| formula | symmetry | case | functional | remark | result |
|---|---|---|---|---|---|
| CdOsBr6 | No. 148 | - | PET-OMAD-S (machine-learned potential) | - | formation energy -0.45 eV/atom |
| Ti2NbCrC3 | No. 8 | on the lattice of Ti2TaNbC3 | TM | - | net magnetic moment 0.17 μB/atom |
| C8H14O4 | No. 1 | -0.5% biaxial strain in the (010) plane | rVV10 | - | energy relative to the unstrained cell 0.045 meV/atom; mean in-plane stress, positive in tension -0.155 GPa |
| NiAuPd3In | No. 187 | - | DFT (PBEsol) | - | formation energy -0.16 eV/atom |
| BSiSbN4 | No. 146 | - | MS2 | doubtful: it includes the strain energy of another functional's geometry | formation energy -0.31 eV/atom |
| rhombohedral Sb | R-3m | +3% shear strain between [11-20] and [0001] | BEEF-vdW | - | energy relative to the unstrained cell 1.965 meV/atom; shear stress 0.627 GPa |
| LaOsAl4 | No. 51 | +2.4% biaxial strain in the (010) plane | DFT (PBEsol) | - | density of states within about 0.4 eV of the Fermi level 0.418 states/eV per atom; mean in-plane stress, positive in tension 3.292 GPa |
| NaTaF6 | No. 132 | +2.25% shear strain between [001] and [110] | HSE06 hybrid DFT | doubtful | mean electron effective mass 6.44 m_e |